DFT results

Compound & Symmetry & Case & experiment & Method & Result \\
\hline
Na2Cd3Te4 & P-43m & at 1 GPa & - & PBEsol & a-axis lattice constant 6.638 Å; volumetric mass density 5.074 g/cc; average nearest-neighbor distance 2.871 Å; smallest first-neighbour distance of sodium 2.868 Å; maximum first-shell Na–neighbour separation r_max 2.881 Å; volumetric strain -3.094 % \\
ZnSiO3 & C2/m & - & ZnSiO3 (amorphous): density = 3.86 g/cm³ (glass) & PBE & a-axis lattice constant 12.31 Å; b 2.860 Å; cell length c 5.821 Å; volumetric mass density 4.761 g/cc; average nearest-neighbor distance 1.782 Å; β (conventional cell) 105.7 ° \\
wurtzite cadmium selenide & P63mc, hexagonal & uniaxially strained by +2% along [0001] & unstrained CdSe (P63mc): a = 6.05 Å; unstrained CdSe (hexagonal, P63mc): density = 5.68 g/cm³ (single crystal, 293 K) & PBEsol & a-axis lattice constant 4.269 Å; cell length c 7.152 Å; volumetric mass density 5.631 g/cc; average nearest-neighbor distance 2.634 Å; smallest first-neighbour distance of cadmium 2.634 Å; maximum first-shell Cd–neighbour separation r_max 2.648 Å \\
Ge2SbS2I3 & Cmcm, orthorhombic & at 0.5 GPa & - & rev-vdW-DF2 & a-axis lattice constant 4.124 Å; b 13.60 Å; cell length c 15.68 Å; volumetric mass density 5.377 g/cc; average nearest-neighbor distance 2.749 Å; smallest first-neighbour distance of iodine 3.009 Å \\
CuMnV2S7 & C2 & - & - & PBEsol & a-axis lattice constant 6.967 Å; b 10.21 Å; cell length c 6.058 Å; volumetric mass density 3.460 g/cc; average nearest-neighbor distance 2.224 Å; β (conventional cell) 97.80 ° \\
Zn4CdS3Se2 & R3m, rhombohedral & - & - & r2SCAN & a-axis lattice constant 3.949 Å; cell length c 48.72 Å; volumetric mass density 4.755 g/cc; average nearest-neighbor distance 2.373 Å \\
ZnHgSSe & P3m1, trigonal & - & - & PBEsol & a-axis lattice constant 4.064 Å; cell length c 6.684 Å; volumetric mass density 6.548 g/cc; average nearest-neighbor distance 2.409 Å \\
wurtzite AlSb & P63mc & -3% biaxial strain in the (0001) plane & unstrained AlSb (F-43m): density = 4218 kg/m³ (298 K) & PBEsol & a-axis lattice constant 4.218 Å; cell length c 7.275 Å; volumetric mass density 4.406 g/cc; average nearest-neighbor distance 2.622 Å; smallest first-neighbour distance of antimony 2.622 Å; maximum first-shell Sb–neighbour separation r_max 2.666 Å \\